CuTiGe$_{2}$ [P$\bar{3}$m1] by r²SCAN -> net magnetic moment μ 0.00 μB per atom
Ag$_{2}$BaSiSe$_{4}$ [I$\bar{4}$2m] by r²SCAN -> net magnetic moment μ 0.00 μB per atom
Ti$_{3}$Sr$_{4}$GeO$_{12}$ [Im$\bar{3}$m] by r²SCAN -> net magnetic moment μ 0.00 μB per atom
Sn$_{2}$GaNi$_{2}$ [P$\bar{3}$m1] by r²SCAN -> net magnetic moment μ 0.00 μB per atom
HfBaN$_{2}$ [P4/nmm] by r2SCAN+rVV10 -> net magnetic moment μ 0.00 μB per atom
mercury indium selenide [I$\bar{4}$2m] by r²SCAN -> net magnetic moment μ 0.00 μB per atom
tribarium diphosphide [R$\bar{3}$c] by r2SCAN+rVV10 -> net magnetic moment μ 0.00 μB per atom
MgNa$_{3}$H$_{5}$ [P4/mbm] by r²SCAN -> net magnetic moment μ 0.00 μB per atom
PoOBr$_{2}$ [P2$_{1}$/m] by r2SCAN+rVV10 -> net magnetic moment μ 0.00 μB per atom
Sn$_{3}$SrS$_{4}$ [Cm] by r2SCAN+rVV10 -> net magnetic moment μ 0.00 μB per atom
MgTiO2 [P63/mmc] by r²SCAN -> net magnetic moment μ 0.00 μB per atom
ZnNi$_{2}$Sc [Fm$\bar{3}$m] by r²SCAN -> net magnetic moment μ 0.00 μB per atom
antifluorite magnesium methanide by r2SCAN+rVV10 -> net magnetic moment μ 0.00 μB per atom
PbNi$_{2}$Sc$_{2}$ [Cmmm] by r²SCAN -> net magnetic moment μ 0.00 μB per atom
stannous sulfide [P2$_{1}$3] by r²SCAN -> net magnetic moment μ 0.00 μB per atom
zirconium tritelluride [P2$_{1}$/m] by rev-vdW-DF2 -> net magnetic moment μ 0.00 μB per atom
niobium oxydiiodide [C2] by r2SCAN+rVV10 -> net magnetic moment μ 0.00 μB per atom
WP2 [C2/m] by r²SCAN -> net magnetic moment μ 0.00 μB per atom
MgRh2Ge [I4/mmm] by r²SCAN -> net magnetic moment μ 0.00 μB per atom
PbZr$_{2}$ [I4/mmm] by r²SCAN -> net magnetic moment μ 0.00 μB per atom
MoTiN$_{2}$ [R$\bar{3}$m] by r2SCAN+rVV10 -> net magnetic moment μ 0.00 μB per atom
PtLi$_{2}$Ge$_{2}$Si [Cmcm] by r²SCAN -> net magnetic moment μ 0.00 μB per atom
Pb$_{5}$Pd$_{8}$Na$_{3}$ [Pm$\bar{3}$m] by r2SCAN+rVV10 -> net magnetic moment μ 0.00 μB per atom
CuDyAs$_{2}$ [P4/nmm] by r²SCAN (remark: 4f moments left out) -> net magnetic moment μ 0.00 μB per atom